Computed values

| Formula | Functional | Remark | Nearest-neighbour distance to Mo at the saddle point for the most facile hop [Å] | Adatom z coordinate at the saddle point of the easiest hop, with the clean surface's topmost atom at z = 0 [Å] | Bader charge at the saddle point of the lowest-barrier hop [e] | Hirshfeld spin moment (absolute value) of the diffusing adatom at the top of the lowest hopping barrier [Bohr magnetons] |
|---|---|---|---|---|---|---|
| a single Cl adatom on Mo(211) | r2SCAN+rVV10 | the slab's magnetism may be an artefact | 2.30 | 2.43 | -0.60 | 0.00 |